Calculated properties

We ran r²SCAN on tetragonal Pd5SnTe [P4/mmm] and found that its N(EF) with SOC is 0.64 per eV per atom.
We ran r²SCAN on tetragonal Rh4Zn3Sb [I4/mmm] and found that its N(EF) with SOC is 0.18 per eV per atom.